First-principles data

Compound  Case  Functional  ¹⁷O A$_{iso}$ [MHz]  ¹⁷O dipolar hyperfine coupling T (A∥ = a$_{iso}$ + 2T) [MHz]  Spin-up minus spin-down electron count in the atom's Voronoi cell [electrons]
alpha-Al₂O₃  bismuth on the aluminum site, charge +1, spin 1/2, about C3 symmetry, nucleus: O with 4 Al at 1.83 to 2.00 Å, 4.2 Å from the atom with the most spin, mean of 3 alike  PBEsol on HSE06 geometries  -5.71  -2.41  0.014